In4P3Sb (R3m) by optPBE-vdW => elastic stiffness c44 20.86 GPa, Voigt-Reuss-Hill Poisson ratio ν_VRH 0.292, Vickers hardness (empirical model) 3.578 GPa, polycrystalline longitudinal sound velocity 4.104 km/s, vt (polycrystal) 2.223 km/s, Debye temperature derived from elastic moduli 239.9 K
PbCaSO6 (P312) by PET-MAD-S 1.6 (machine-learned potential) => elastic stiffness c44 44.32 GPa, Voigt-Reuss-Hill Poisson ratio ν_VRH 0.293, polycrystalline longitudinal sound velocity 5.713 km/s, vt (polycrystal) 3.090 km/s, Debye temperature derived from elastic moduli 443.6 K